At the r2SCAN+rVV10 level, a shorted capacitor of tetragonal (P4mm) PbTiO3 (001) between Al(001) electrodes (16 cation planes thick, ending in TiO2 below and PbO above, fcc Al strained to fit the film, abrupt single-domain model, polarized toward the top interface, at the interface that the polarization points toward) (remark: not checked against measurements) shows an areal density of contacts from the film's Pb to the electrode's Al of 6.6 per nm², a shortest length of contacts from the film's Pb to the electrode's Al of 2.87 Å and a mean length of contacts from the film's Pb to the electrode's Al of 2.87 Å.